1. SrPdF$_{6}$ (R$\bar{3}$): r²SCAN distance to the convex hull 0.0 meV atom⁻¹, E$_{coh}$ 3.97 eV per atom, density 5.05 g/cc
2. YSc$_{2}$Rh (Immm): r²SCAN Fermi-level DOS projected onto Y 4d orbitals (per eV per Y atom) 0.83, Fermi-level DOS projected onto Sc 3d orbitals (per eV per Sc atom) 1.07, Fermi-level DOS projected onto Rh 4d orbitals (per eV per Rh atom) 0.26
3. Sc2ZrRh (P4/mmm): r²SCAN mean Bader atomic volume of scandium 12.2 Å³, mean Bader atomic volume of zirconium 29.7 Å³, mean Bader atomic volume of rhodium 26.6 Å³
4. ThHfN$_{2}$Se (P2$_{1}$/m): r2SCAN shifted to the HSE06 gap direct-transition absorption onset at α = 1 × 10⁴ cm⁻¹ 3.57 eV, computed blueshift of the absorption onset from the bandgap 0.46 eV, direct-transition absorption onset at α = 10 × 10⁴ cm⁻¹ 3.88 eV, α$_{direct}$ at λ = 589 nm 0.00 per μm, photovoltaic efficiency limit of a 0.5 μm film from direct optical transitions 0.9 %
5. Ca$_{3}$Ni$_{2}$Sn$_{4}$ (C2/m): r²SCAN (remark: metallic, and in good metals electrons carry most of the heat) Pugh's ratio B/G 2.02, P-wave velocity V$_{P}$ 4.19 km s⁻¹, speed of sound (transverse waves) 2.29 km s⁻¹, average speed of sound 2.55 km s⁻¹, Debye temperature 264 K, κ$_{ph}$,min 0.59 W m⁻¹ K⁻¹
6. C₄H₅ErN₂O₇S (P2₁/c): r2SCAN+rVV10 electric field gradient V$_{zz}$ at S -2.00 ×10²¹ V/m², asymmetry parameter of the electric field gradient at S 0.97, magnitude of the S quadrupole coupling constant 3.36 MHz, max. NQR freq. (S) 1.92 MHz
7. C$_{10}$H$_{18}$O$_{4}$ (P$\bar{1}$): r2SCAN+rVV10 valence-band separation E$_{v1}$ − E$_{v2}$ 0.12 eV
8. BaScPt$_{2}$Zn (I$\bar{4}$m2): r²SCAN Fermi-level DOS projected onto Ba 5d orbitals (per eV per Ba atom) 0.65, Fermi-level DOS projected onto Sc 3d orbitals (per eV per Sc atom) 0.78, Fermi-level DOS projected onto Pt 5d orbitals (per eV per Pt atom) 0.14, Fermi-level DOS projected onto Zn 3d orbitals (per eV per Zn atom) 0.009